DFT results

crystal & space group & system & functional & remark & surface energy γ [J/m²] \\
\hline
U₂SbAsSe₂(010) slab & P2₁/m & 6.0 Å thin film & MACE-MPA-0 (machine-learned potential) & - & 0.98 \\
TiGeO₄(100) slab & I4̄m2 & 9.3 Å thin film & r2SCAN+SOC & doubtful: it includes the strain energy of another functional's geometry & 1.05 \\
MoCo2Al & P4/mmm & (110) surface, 7.6 Å film & HISS & doubtful: it includes the strain energy of another functional's geometry & 3.14 \\
Bi3InTe6 & Cmc21 & (110) surface, 9.6 Å film & HSE06 & - & -0.04 \\
Pb₃Zn₂S₂Te₃(010) slab & Cm & 4.1 Å thin film & PET-OMat-S (machine-learned potential) & - & 0.15 \\
gold aluminum sulfide AuAlS₂ & C2/c & (001) surface plane, 5.8 Å thin film & r2SCAN+SOC & - & 0.30 \\
Au3Sn2Ge2 & C2/m & (001) surface, 18.7 Å film & PBEsol & - & 0.92 \\
yttrium scandium nitride YScN₂ & I4₁/amd & (110) surface plane, 13.3 Å thin film & LDA & doubtful: it includes the strain energy of another functional's geometry & 2.41 \\
IrPTe(001) slab & Pbca & 6.1 Å thin film & r2SCAN & - & 0.69 \\
MgY₂Sc intermetallic & P4mm & (110) surface plane, 14.9 Å thin film & r2SCAN & - & 1.03 \\
CaMg₂AsSb(112̄0) slab & P3m1 & 9.0 Å thin film & CHGNet 0.3.0 (machine-learned potential) & - & 0.35 \\
W₂Co intermetallic & I4/mcm & (101) surface plane, 9.2 Å thin film & SCAN+rVV10 & doubtful: it includes the strain energy of another functional's geometry & 3.92 \\